DFT results

Crystal, Space group, Functional, Result
Li3O8TiV3, No. 14, r2SCAN, maximum atom-resolved spin moment 1.770 μ_B
LiBS2, P3m1, rev-vdW-DF2, harmonic average of the effective mass of holes over crystal directions 0.867 m_0